Computed values

Formula  Space group  Functional  Density [g/cm³]  Cohesive energy [eV/atom]
Sr-Pd compound Sr<sub>3</sub>Pd  Pnma, orthorhombic  r²SCAN  3.89  2.72